Computed values

LC-ωPBE-D3(BJ)/SMD//B3LYP-D4 run on aqueous reaction with reactants HF and Si(OH)(GeH3)3 and products SiF(GeH3)3 and H2O, 1 M undissociated species in pure water, implicit solvent only (remark: checked against only a few measurements; the continuum hydrates HF too weakly) finished: Gibbs free energy of reaction at 25 °C = -30.2 kJ/mol
HSE06 run on 4H-SiC (P63mc), C on Si's site next to Ti on Si's site, 4H polytype, charge -1, spin 1/2, on the quasi-cubic site of Si and the quasi-cubic site of Si, about C1 symmetry finished: spin population summed over all C atoms = 0.10 electrons, spin population summed over all Si atoms = 0.11 electrons, spin population summed over all Ti atoms = 0.78 electrons
HSE06 on r2SCAN geometries run on amorphous In-Zn mixed oxide with a molar In-to-Zn ratio of 2:1, O atom (of a hydroxyl; neighbours Zn at 2.00 Å (which has 4 O), In at 2.32 Å (6 O), In at 2.46 Å (6 O); H at 0.969 Å; 0.97 Å from the defect) at an O vacancy holding two H (charge +2; as one H on metal and a hydroxyl; the missing O was bonded to 1 In and 2 Zn; nearest metals Zn at 1.7 Å, In at 2.1 Å, Zn at 2.5 Å, In at 3.4 Å and In at 3.5 Å) (remark: such values missed their lab check; a learned potential made the glass) finished: electric quadrupole coupling constant C_Q of the O-17 nucleus = -6.16 MHz, asymmetry parameter η of the electric field gradient tensor = 0.44
r2SCAN+rVV10//rev-vdW-DF2 run on the reaction 2 Co(s) + SiH4(g) → Co2Si(s) + 2 H2(g) (remark: not checked against measurements) finished: ZPE-uncorrected reaction energy (electronic energies only) = -1.23 eV, free energy change of the reaction at 200 °C, 1 bar of each gas = -1.73 eV, free energy change of the reaction at 300 °C, 1 bar of each gas = -1.82 eV, free energy change of the reaction at 400 °C, 1 bar of each gas = -1.91 eV
DD-r2SCAN run on hafnium dioxide (Pca2_1), oxygen self-interstitial (O_i), total magnetic moment 1 μB for q = +1 and 0 μB for q = 0 (remark: one charge is never the lowest (negative U); the carrier changes its orbital on the way; from an extrapolated curve; such barriers missed their lab check, and real ones can be far lower) finished: classical barrier for hole capture at charge state 0 (configuration-coordinate diagram) = 0.00 eV
rev-vdW-DF2 run on Al(Me-amd) adsorbed on Al-terminated Ni2Al3(10-11), Me-amd: N,N'-dimethylacetamidinate finished: adsorbate net charge from Bader charge analysis = -2.19 e, work-function difference between the surface with and without the adsorbate, one adsorbate per 1.21 nm² = -0.41 eV, highest-frequency harmonic mode of the adsorbate = 3000 cm⁻¹
HSE06 on r2SCAN geometries run on amorphous 1:4:1 indium-gallium-zinc oxide, Zn atom (bonded to 4 O at 1.91 to 2.33 Å), undefected host, quenched structure no. 3 (remark: such values missed their lab check; a learned potential made the glass) finished: C_Q(⁶⁷Zn) = -44.2 MHz
rev-vdW-DF2 run on antiparallel-stacked SnS2 bilayer (interlayer sliding, AbC AcB → AbC BaC), P⊥ = 2 GPa, sites bottom → top, anions uppercase (remark: not checked against measurements; this method probably binds layers somewhat too strongly) finished: sliding barrier ΔE = 39.38 meV per unit cell, area-normalized sliding barrier = 3.365 meV Å⁻²
harmonic transition-state theory on optB88-vdW//rev-vdW-DF2 run on HI* + O* → OH* + I* on Si-terminated HfSi(210) (axes b < c < a) (remark: the same calculation in rev-vdW-DF2 missed its lab check on barriers) finished: log₁₀(k1/s⁻¹), forward step, per site with θ = 1 for each adsorbed reactant, T = 200 °C = 9.8, log₁₀(k1/s⁻¹), forward step, per site with θ = 1 for each adsorbed reactant, T = 300 °C = 10.3, log₁₀(k1/s⁻¹), forward step, per site with θ = 1 for each adsorbed reactant, T = 400 °C = 10.7, log10(k_rev/s⁻¹) at 300 °C, per site at unit coverages = 4.7
r2SCAN with half a core hole run on amorphous In-Ga-Zn oxide (In:Ga:Zn = 1:3:2), O atom (neighbours Ga at 1.82 Å (which has 4 O), Ga at 1.88 Å (4 O), Zn at 1.96 Å (3 O); 2.97 Å from the defect) at an O vacancy (charge 0; the missing O was bonded to 1 In and 2 Zn; nearest metals Zn at 1.8 Å, In at 1.8 Å, Zn at 1.8 Å, In at 3.4 Å and In at 3.4 Å), 1 eV broadening, energy scale calibrated to ZnO's measured peak (remark: such values missed their lab check; a learned potential made the glass) finished: O K-edge absorption onset at a cross section of 0.25 Mb = 532.63 eV, centroid energy of the O K-edge absorption spectrum between 528 and 548 eV = 539.09 eV, energy of the 1st of 3 peaks in the oxygen K-edge X-ray absorption spectrum = 534.2 eV, energy position of oxygen K-edge XANES peak 2 of 3 = 537.1 eV, oxygen K-edge NEXAFS peak position (3rd peak out of 3) = 540.7 eV
r²SCAN run on amorphous Ga-Zn oxide (Ga:Zn = 1:5), Zn atom (with a share of the trapped electrons; neighbours O at 2.03, 2.05 and 2.05 Å; nearest metal Zn at 2.54 Å; 1.27 Å from the defect) at an O vacancy (charge 0; the missing O was bonded to 4 Zn; nearest metals Zn at 1.3 Å, Zn at 1.7 Å, Zn at 1.8 Å, Zn at 2.9 Å and Zn at 3.5 Å) (remark: not checked against measurements; a learned potential made the glass; with the core hole its sign may differ) finished: initial-state Zn 1s core-level shift (CLS) from the mean Zn binding energy in the defect-free film = 0.48 eV, initial-state Zn 1s core-level binding energy shift relative to the same atom in the defect-free structure = 0.34 eV
LAK on r2SCAN geometries run on SiGe (F-43m) at a substitutional O doping level of 3.7×10²⁰ cm⁻³ (Si-site dopant fraction x = 1.56%), chemically ordered alloy, ordered neutral dopants, lattice constants fixed at pristine r2SCAN values, dopant site symmetry 3m, SOC neglected (remark: not checked against measurements; another form is close in energy, and other methods may prefer it) finished: height of the L valley above the bottom of the conduction band in the pure host = 0.451 eV
r2SCAN+rVV10//rev-vdW-DF2 run on AlClI3 on Al-terminated NiAl(100) (remark: the same calculation in rev-vdW-DF2 missed its lab check; an adsorbate has partly split; some starts fell apart, so it may be short-lived) finished: formation energy (reference phases: Al(s), HCl(g), HI(g), H2(g)) = -8.28 eV
HSE06 ΔSCF on r2SCAN+rVV10 geometries run on bare Si0.5Ge0.5(100), with buckled dimers (p(2×2)), C atom (in C2H5; bonded to 2 H and C, and to Si of the surface) of reacted GaEt3 (split into C4H10Ga (on Ge) and C2H5 (on Si)), coverage 0.82 per nm² (remark: not checked against measurements; one random arrangement of the alloy; other products may be lower) finished: C 1s CLS relative to C bonded to 2 H, C and Ga in gas-phase TEGa = -0.67 eV
harmonic transition-state theory on optB88-vdW//rev-vdW-DF2 run on reaction Co(tmeda)Cl2* → CoCl2* + tmeda* on Si-terminated CoSi2(111) precovered with 8.1 Cl per nm², 1.49 nm² cell, tmeda: tetramethylethylenediamine (remark: the same calculation in rev-vdW-DF2 missed its lab check on clean surfaces' barriers; the surface itself rearranges; only an estimate, as no saddle converged; may be too fast, as any rise to the separated fragments isn't counted) finished: log10 of the rate constant of the forward reaction in s⁻¹ at 200 °C = -8.1, log10 of the rate constant of the forward reaction in s⁻¹ at 300 °C = -4.0, log10 of the rate constant of the forward reaction in s⁻¹ at 400 °C = -1.1, log10 of the reactive uptake coefficient at 300 °C, excluding site blocking by the layer = -12.9
r2SCAN+rVV10 run on CuInP2S6-type monolayer of CuGaP2S6 at the transition state of uniform polarization reversal, the polar form is taken with its dipole pointing up, doped by two symmetric gates, carriers at 300 K, atoms held fixed (remark: not checked against measurements) finished: electronic free energy relative to its polar form with 10×10¹³ holes per cm² = 29.11 meV per 10-atom cell, electronic free energy relative to its polar form with 3×10¹³ holes per cm² = 153.54 meV per 10-atom cell, electronic free energy relative to its polar form with 1×10¹³ holes per cm² = 195.46 meV per 10-atom cell, electronic free energy relative to its polar form with no carriers = 217.41 meV per 10-atom cell, electronic free energy relative to its polar form with 1×10¹³ electrons per cm² = 215.15 meV per 10-atom cell, electronic free energy relative to its polar form with 3×10¹³ electrons per cm² = 208.92 meV per 10-atom cell
binary-encounter-Bethe (BEB) theory on G0W0 levels//ωB97X-D3(BJ) run on gaseous CF3CH2CH3, name: 1,1,1-trifluoropropane (remark: this method missed its lab check) finished: peak total electron-impact ionisation cross-section = 10.3 Å²
ωB97M-V//ωB97X-D3(BJ) run on the gas-phase dissociation Cr(CO)4(N2)⁻ → Cr(CO)4⁻ + N2 (remark: not checked against measurements) finished: reaction energy for dissociation at 0 K = 0.93 eV
r2SCAN+rVV10 run on isolated Ta(ads) on biaxially strained Ni(111) (ε = −1.5%, compressive) (remark: not checked against measurements) finished: minimum activation energy for surface diffusion by hopping = 0.106 eV
LDA run on tetragonal polymorph of HfO2 (P42/nmc) with 6.25% of its cation sites taken by La and 6.25% by V, fully relaxed, single Hf28La2V2O64 SQS (remark: the same calculation in r2SCAN+rVV10 missed its lab check; the tetragonal cell is distorted, and is tetragonal only on average; the cell is held, and may deform if free; linear only in small fields) finished: mean static relative permittivity at constant strain = 33.0, smallest principal component of the clamped static dielectric tensor = 24.5, middle principal static relative permittivity at fixed strain = 34.8, largest principal static εr at constant strain = 39.7
HISS run on In on Hf's site near the interface of amorphous HfO2 on amorphous InGa3Zn2O8, 5.7 Å into the amorphous HfO2 from interface 1, at a site bonded to 7 O (remark: one site in one model; involves a charge at which the stack's own anions bond to each other; the same calculation in HSE06 missed its lab check) finished: (+1/-1) charge transition level above the a-InGa3Zn2O8 VBM = 2.18 eV
PBEsol on HSE06 geometries run on rutile tin(IV) oxide, zinc-zinc pair (Zn_Sn–Zn_Sn), charge -3, spin 1/2, about Cs symmetry, nucleus: Sn with 6 O at 2.01 to 2.10 Å, 3.69 Å from the atom with the most spin (remark: a mean over unlike nuclei or directions; another electronic state than HSE06's) finished: local spin population from Voronoi analysis = 0.000 electrons
r2SCAN+rVV10 run on silanol-terminated SiO2(101) in the α-cristobalite structure, αOH = 4.9 OH/nm² (single silanols only), reaction O-H* + Fe(iPr-amd)2 → O-Fe(iPr-amd)* + HiPr-amd (first ligand exchange; iPr-amd = N,N'-diisopropylacetamidinato), 1.63 nm² slab cell finished: ZPE shift of the forward reaction barrier, from the adsorbed state = -0.02 eV, ΔZPE of the transition state relative to the separated reactants = -0.03 eV, zero-point energy correction to the adsorption energy before reaction = -0.02 eV, change in the reaction energy on including ZPE, for separated reactants going to separated products = 0.03 eV
r2SCAN+rVV10 run on Ge(100)-(2×1), with one OH and one H on each dimer, and every OH on the same side of the row, etch step (*Ge)2(*GeH)Ge(OH) + HF(g) + HF(g) → (*Ge)2(*GeH)GeF + HF(g) + H2O(g) (HF replacing OH, with a second HF as the proton's relay), at the Ge that starts bonded to O at 1.80, Ge at 2.44, Ge at 2.45 and Ge at 2.52 Å, whose 1.80 Å bond breaks, 1.28 nm² cell finished: zero-point energy term ΔZPE in the reaction barrier from the adsorbed state = 0.01 eV, ZPE(TS) − ZPE(separated reactants) = 0.19 eV, ΔE_ZPE (coadsorption of both molecules, before reaction) = 0.18 eV, ZPVE term in ΔEr (sep. reactants → sep. products) = 0.02 eV
optB88-vdW//rev-vdW-DF2 run on reaction NiCp(NO)* + H* → Ni(NO)* + CpH* on Ni-terminated δ-Ni2Si(100) (axes b < a < c) precovered with 7.6 H per nm², simulation cell of 1.05 nm² in the surface plane (remark: the same calculation in rev-vdW-DF2 missed its lab check on clean surfaces' barriers; the layer rearranges into a higher form than its reference, and a lower one may exist; the surface itself rearranges; the barrier may be too low, as DFT didn't follow the whole path; DFT didn't follow the whole path) finished: transition-state energy relative to the separately adsorbed reactants = 0.89 eV
r2SCAN on r2SCAN+rVV10 geometries run on borophosphosilicate glass (Si28B6P4O75, B:P:Si = 3:2:14), reaction Si-O + CH3OH → Si-OCH3 + H-O of one molecule with one Si-O bond, one site selected for low TS energy, d(Si–O) = 1.63 Å, ∠Si–O–P = 151°, attacked Si with 4 O neighbors, leaving O with 1 P and 1 Si (remark: barely checked against measurements; the glass is a bond-switching model; probably about 0.2 eV too low, to judge by coupled cluster on molecules) finished: TS energy (relative to the isolated molecule and bare glass) = 0.58 eV, energy barrier relative to the most stable pre-reaction complex at the bond = 0.84 eV
ωB97M-V/SMD//B3LYP-D4 run on transition state 1 in the aqueous-phase Si–O scission of the SiO2 model cluster Si(OH)F2-OSiH3 by H3PO4, 6 further explicit waters, etchant at 1 mol/L, associative path; at this point: Si-O forms finished: Wiberg index of the scissile Si–O bond to the leaving group = 0.72, central Si atomic charge (IAO) = 1.99 e, IAO atomic charge on the departing O atom = -1.02 e, Wiberg bond order (WBO) of the forming silicon–oxygen bond = 0.23
r²SCAN run on rhodium monosilicide (Pnma), diffusion of interstitial rhenium, b is the shortest and c the longest lattice vector (remark: not checked against measurements) finished: diffusion barrier along [010] = 1.39 eV, migration energy in the (001) plane = 2.38 eV, migration energy for three-dimensional diffusion = 2.46 eV, highest saddle-point energy along the Re diffusion path relative to bulk Re = 5.44 eV, energy of the true interstitial relative to the lowest-energy configuration, in which it occupies a host site = 0.40 eV, migration barrier for purely interstitial diffusion, without occupying a host lattice site = 0.99 eV
HSE06 run on beta-Si3N4 (P63/m), Mg on Si's site next to Ti on Si's site, charge -1, spin 1/2, about C1 symmetry, nucleus: Mg with 4 N at 1.93 to 2.02 Å, part of the defect, 2.02 Å from the atom with the most spin (remark: the isotropic part lacks core polarization) finished: ²⁵Mg isotropic hyperfine coupling constant = 2.75 MHz, axial component b of the ²⁵Mg hyperfine tensor (A∥ = A_iso + 2b) = -0.17 MHz
r²SCAN run on zircon-type ZrSiO4, nitrogen at the oxygen position (N_O), M_tot = 1 μ_B at q = +2, M_tot = 0 μ_B at q = +1, metastable state at q = +2 (remark: one charge is never the lowest (negative U); the same atoms are lower as another defect; the spin is unsure; such values missed their lab check) finished: effective vibrational quantum ħΩ at charge +2 along the generalized coordinate Q between charge states +2 and +1 = 44 meV, energy released on relaxing charge state +1 from the equilibrium geometry of charge state +2 to its own = 1.27 eV, HR factor, q = +1, starting at the q = +2 geometry = 23, effective vibrational quantum ħΩ at charge +1 along the generalized coordinate Q between charge states +2 and +1 = 49 meV, PL band width W(0 K) for electron capture by the +2 state = 0.65 eV
PBEsol run on molybdenum (Im-3m), Mo-site Nb at an edge dislocation with b ∥ ⟨100⟩, Burgers vector b = ⟨100⟩, ξ = ⟨011⟩, glide on (011), linear defect density of 1 per 8.9 Å (remark: the same calculation in r2SCAN missed its lab check in other metals) finished: defect–dislocation binding energy, positive for attraction = 0.27 eV
PBEsol on r2SCAN geometries run on additional gallium atom in the amorphous NbN matrix, initial guess: largest voids, structure relaxed, mean across sites (remark: the same calculation in r2SCAN missed its lab check; a learned potential made the glass; other atoms move most in some hops; single hops understate the barrier to diffusion) finished: minimum single-hop barrier = 2.08 eV